Calculated properties

## the aqueous oxidation of the Si-H bond of SiH2(SiH3)-H (a cluster model of silicon) by H2O2 with F⁻, 3 further explicit waters, etchant at 1 mol/L, its parts already together, multistep oxidation
ωB97M-V/SMD//B3LYP-D4 results
remark: this method missed its lab check
electronic energy of the reactant complex relative to the separated reactants: -18.9 kJ/mol
electronic energy of the first transition state relative to the separated reactants (Si-F forms): 13.4 kJ/mol
electronic energy of the intermediate relative to the separated reactants (adduct): 8.2 kJ/mol
electronic energy of the second transition state relative to the separated reactants (H-O forms, Si-H breaks, O-O breaks and H transfer): 90.9 kJ/mol
electronic energy of the product complex relative to the separated reactants: -446.5 kJ/mol

## the aqueous cleavage of the Si-O bond of Si(OSiH3)3-OSiH3 (a cluster model of SiO2) by H3PO4 with H3O⁺, 3 further explicit waters, etchant at 1 mol/L, its parts already together, associative path
ωB97M-V/SMD//B3LYP-D4 results
remark: this method missed its lab check
electronic energy of the reactant complex relative to the separated reactants: -37.7 kJ/mol
electronic energy of the first transition state relative to the separated reactants (Si-O forms and 2 H transfers): -4.6 kJ/mol
electronic energy of the intermediate relative to the separated reactants (adduct): -8.8 kJ/mol
electronic energy of the second transition state relative to the separated reactants (Si-O breaks): -6.7 kJ/mol
electronic energy of the product complex relative to the separated reactants: -37.4 kJ/mol

## the aqueous oxidation of the Si-H bond of Si(SiH3)(OH)2-H (a cluster model of silicon) by H2O2 with NH3, 3 further explicit waters, etchant at 1 mol/L, its parts already together, multistep oxidation
ωB97M-V/SMD//B3LYP-D4 results
remark: this method missed its lab check
electronic energy of the reactant complex relative to the separated reactants: -44.5 kJ/mol
electronic energy of the first transition state relative to the separated reactants (Si-O forms): -19.2 kJ/mol
electronic energy of the intermediate relative to the separated reactants (adduct): -43.9 kJ/mol
electronic energy of the second transition state relative to the separated reactants (H-O forms, Si-H breaks, O-O breaks and H transfer): 13.9 kJ/mol
electronic energy of the product complex relative to the separated reactants: -504.4 kJ/mol

## the aqueous cleavage of the Si-H bond of Si(OSiH3)(SiH3)2-H (a cluster model of silicon's native oxide) by acid hydrolysis with H3O⁺, 3 further explicit waters, etchant at 1 mol/L, direct path with no adduct
ωB97M-V/SMD//B3LYP-D4 results
remark: this method missed its lab check; probably too high, as the hydronium must stay beside the bond
electronic energy of the reactant complex relative to the separated reactants: -24.8 kJ/mol
electronic energy of the product complex relative to the separated reactants: -72.9 kJ/mol